DFT results

Crystal  Symmetry  Case  Theory  Result
Al2SbAs  No. 115  phosphorus incorporated on the aluminum sublattice, chemically ordered alloy  DFT-HSE06  r_min(P–As), charge state q = +2 2.42 Å; displacement of P from the lattice site in charge state +2 0.02 Å; r_min(P–As), charge state q = +1 2.53 Å; displacement of P from the lattice site in charge state +1 0.03 Å; r_min(P–Sb), charge state q = 0 2.59 Å; displacement of P from the lattice site in charge state 0 0.09 Å
InAl3As4  No. 215  phosphorus incorporated on the aluminum sublattice, chemically ordered alloy  DFT-HSE06  r_min(P–As), charge state q = +2 2.38 Å; displacement of P from the lattice site in charge state +2 0.02 Å; r_min(P–As), charge state q = -1 2.36 Å; displacement of P from the lattice site in charge state -1 1.20 Å; r_min(P–As), charge state q = -2 2.35 Å; displacement of P from the lattice site in charge state -2 1.07 Å